[r2SCAN+rVV10] one Mn atom on a perfect, vacancy-free 1T-ZrS2 ML sheet (freestanding), transition state for permeation through the layer: deformation energy of the sheet = 3.16 eV
[harmonic transition-state theory on r2SCAN+rVV10//rev-vdW-DF2] hydrogenation of hfac* by H2O2* to hfacH* and OOH* on Rh(111), Hhfac: hexafluoroacetylacetone (enol), hfac: hexafluoroacetylacetonate (remark: the same calculation in rev-vdW-DF2 missed its lab check on barriers; a lower minimum lies just before the saddle; the slab's lower magnetic state isn't used): log10 of the forward rate constant in s⁻¹ (200 °C, per site at unit coverages) = 10.8, log10 of the forward rate constant in s⁻¹ (300 °C, per site at unit coverages) = 10.9, log10 of the forward rate constant in s⁻¹ (400 °C, per site at unit coverages) = 10.9
[r2SCAN with HSE06 band edges] trigonal yttrium oxyfluoride, hydrogen-for-fluorine substitution (HF) (remark: the carriers may be the host's own; a charge may not be stable; such peaks were too low in GaN): emission peak if radiative (hole capture at charge -1) = 4.82 eV
[PBE0-D3(BJ)//ωB97X-D3(BJ)] gas-phase dissociative electron attachment e⁻ + MeNHNH2 → NH2NHCH2⁻ (as loosely held pieces) + H, parent molecule: methylhydrazine (remark: not checked against measurements): thermochemical threshold energy at 0 K = 2.65 eV
[r2SCAN meta-GGA] Al-doped Σ13 (31-40)[0001] symmetric tilt grain boundary in hcp Ru, substituted for Ru where the boundary is most open, one solute atom per 0.83 nm² of grain boundary (remark: this method missed its lab check): segregation energy from a substitutional site in bulk Ru (negative if bound) = -0.54 eV
[DD-PBE0] substitutional nitrogen impurity (N_O) in amorphous InGaZnO4, where the host O had bonds of 1.96 Å to Zn and 2.03 and 2.08 Å to In, Fermi level at the bottom of the conduction band, with respect to 1/2 N2 and 1/2 O2 (remark: a learned potential made the glass; not checked against measurements, and a related check on crystals missed; a single hole may be bound too weakly; one site in one model): formation energy (charge 0) = 4.37 eV
[a collision-limit estimate on ωB97M(2)//PBE0-D3(BJ)] gas-phase reaction Cu(allyl)2 → Cu(allyl) + allyl (remark: not checked against measurements): log10 of an upper bound on the high-pressure rate constant in s⁻¹ (200 °C) = -0.1, log10 of an upper bound on the high-pressure rate constant in s⁻¹ (300 °C) = 3.2, log10 of an upper bound on the high-pressure rate constant in s⁻¹ (400 °C) = 5.5
[HSE06 on r2SCAN+rVV10 geometries] wurtzite-type ZnO with magnesium substituted on 50% of the cation sites, (0001) film, in-plane biaxial strain +2%, a single quasi-random Zn24Mg24O48 configuration, best (lowest) unconstrained path found for reversing P in 48 f.u. (remark: not checked against measurements): switching barrier = 50.1 meV per formula unit